Computed values

formula & space group & case & method & remark & result \\
\hline
amorphous InGaZnO_x (In/Ga/Zn molar ratio 1/1/4) & - & Zn atom (bonded to 4 O and 1 H; to 4 O without the defect; 1.87 Å from the defect) at interstitial H (charge -1; as H on metal; nearest metals Zn at 1.6 Å, Zn at 1.9 Å, Zn at 2.6 Å, Zn at 2.8 Å and Zn at 2.9 Å) & HSE06 on r²SCAN geometries & such values missed their lab check; a learned potential made the glass; usually not the lowest form at this charge; includes a lasting rearrangement of the glass & C_Q(⁶⁷Zn) 18.8 MHz \\
the aqueous cleavage of the Si-Si bond of SiH(OSiH3)(SiH3)-SiH3 (a cluster model of silicon's native oxide) by OH⁻ & - & 3 further explicit waters, etchant at 1 mol/L, associative path & ωB97M-V/C-PCM//B3LYP-D4 & this method missed its lab check; rough, as its top isn't a saddle & Δ‡G at 25 °C (greatest increase from the reactants or any preceding local minimum) 39.7 kJ/mol; common logarithm of the transition-state theory (TST) rate per bond per second in 1 molar etchant at 25 °C 5.8 \\
hexagonal GaN & - & Pt$_{i}$ defect, net magnetization 1 μB (q = +1), 0 μB (q = 0) & HISS & - & generalized coordinate change ΔQ, charge states +1/0 3.47 amu^½ Å; largest shift in atomic position between the relaxed +1 and 0 charge states 0.20 Å \\
F-for-O substitution in amorphous Ga-Zn oxide with 1 Ga to every 2 Zn & - & on a threefold-coordinated O site with Ga (1.86, 1.87 Å) and Zn (2.00 Å) neighbors in the pristine host & DFT-r2SCAN & a learned potential made the glass; not checked against measurements; one site in one model & energy of the oxygen vacancy filling reaction with half a molecule of F$_{2}$ (defect charge 0 unfilled and +1 filled, Fermi level at the conduction band minimum, negative if favoured) -4.35 eV; energy of the oxygen vacancy filling reaction with half a molecule of F$_{2}$ (defect charge +2 unfilled and +1 filled, Fermi level at the conduction band minimum, negative if favoured) -4.56 eV \\
zinc-blende InAs & - & Se$_{As}$ defect, q = +1, no scattering by free electrons or holes & PBEsol (partly with r²SCAN force constants) + T-matrix and Boltzmann transport & the same calculation in r2SCAN missed its lab check on dopants that give free carriers; the defect's scattering is probably a little low; the host's gap nearly or wholly closes in this functional & defect density required to reduce the lattice thermal conductivity by 10% at 300 K 7.2e+19 per cm³ \\
gas-phase abstraction SiH(N(CH3)2)3 + OH → Si(N(CH3)2)3 + H2O & - & - & r²SCAN-D4//ωB97X-D3(BJ) & - & heat of reaction ΔH at 298 K -105.6 kJ/mol \\
two-atom system of uncharged Si and Tc in free space & - & energetically lowest electronic state obtained & scalar-relativistic r²SCAN & - & HOMO energy at 0.5 Å -4.02 eV; HOMO energy at 0.6 Å -4.11 eV; HOMO energy at 0.7 Å -3.76 eV; HOMO energy at 0.8 Å -3.60 eV; HOMO energy at 0.9 Å -3.60 eV; HOMO energy at 1 Å -3.74 eV \\
dissociation of AlH$_{2}$(SH) into AlH(SH) and H in the gas phase & - & - & PBE0-D3(BJ)//ωB97X-D3(BJ) & not checked against measurements & dissociation energy at 0 K 3.34 eV \\
In (single atom) / free-standing 1L h-BN with divacancy & - & as adsorbed & r²SCAN+rVV10 & - & In Bader charge 0.96 e; local magnetic moment on the In atom from Hirshfeld partitioning 0.61 μB; net magnetic moment (spin) 1 μB; shortest In–N interatomic distance 2.08 Å \\
the gas-phase reaction Mo(iBu)Cl5 → MoCl5 + iBu & - & - & PBE0-D3(BJ) & - & bond strength as the dissociation enthalpy at T = 298 K 54.0 kJ/mol; entropy change of the reaction at 298 K and 1 bar 209 J/(mol K) \\
the reaction W(CH3)* + O* → W(CH2)* + OH* on W(110) & - & - & rev-vdW-DF2 & this method puts whole depositions too far uphill & reaction energy relative to isolated adsorbed species, without coadsorbate interactions 0.88 eV \\
Si(100)-(2×1), with one H on each dimer atom & - & reaction Si-H* + AlMe2(OiPr) → Si-Me* + AlHMe(OiPr) (ligand's swap with surface hydrogen), 1.18 nm² cell & transition-state theory on HSE06-D3(BJ)//r²SCAN+rVV10 with a ωB97M-V cluster correction & not checked against measurements & log_10 k(100 °C) for barrier crossing by the adsorbed reactant (k in s⁻¹) -4.5; log_10 k(200 °C) for barrier crossing by the adsorbed reactant (k in s⁻¹) -1.1; log_10 k(300 °C) for barrier crossing by the adsorbed reactant (k in s⁻¹) 1.1; log_10 k(400 °C) for barrier crossing by the adsorbed reactant (k in s⁻¹) 2.6 \\
cubic Y2O3 & Ia-3 & La on Y's site, on the 8a site with 6 O neighbours at a mean 2.28 Å & DFT-r2SCAN & - & shortest La–O bond length, q = -1 2.40 Å; off-centre displacement of the La atom at charge -1 0.17 Å \\
the reaction Ru(C6H6)(chd)* → Ru(cyclo[CCHCHCHCHCH])(chd)* + H* on Ru(0001) precovered with 7.5 O per nm² & - & 1.59 nm² cell, chd: 1,3-cyclohexadiene & RPBE//rev-vdW-DF2 & the barrier may be too high, as the path starts above the reactants' lowest state; any barrier to entering the layer is left out & apparent activation barrier, referenced to the gas-phase reactant 1.47 eV \\
gas-phase reaction RuCpEt(CO)2 → RuCpEt(CO) + CO & - & - & ωB97M-V//PBE0-D3(BJ) & this method missed its lab check & bond strength as the dissociation enthalpy at T = 298 K 132.9 kJ/mol; free energy change ΔG for the reaction at 298 K, 1 bar 88 kJ/mol; free energy change ΔG for the reaction at 500 K, 1 bar 56 kJ/mol; free energy change ΔG for the reaction at 700 K, 1 bar 25 kJ/mol \\
gas-phase reaction Sc(acac)3 → Sc(acac)2(CH3) + CH3C(O)CHCO & - & acac: acetylacetonate & ωB97M(2)//PBE0-D3(BJ) & not checked against measurements & ΔH$_{rxn}$ at 298 K 359.7 kJ/mol \\